First-principles data

compound & symmetry & case & theory & WF [eV] \\
\hline
beta-SbO$_{2}$ & C2/c, no. 15 & (001) slab, 6.5 Å film & DFT (PBEsol) & 5.16 \\
TaNbC & - & (11$\bar{2}$0) thin film, about 9 Å thick, with V for the outermost Ta & DFT (PBEsol) & 3.56 \\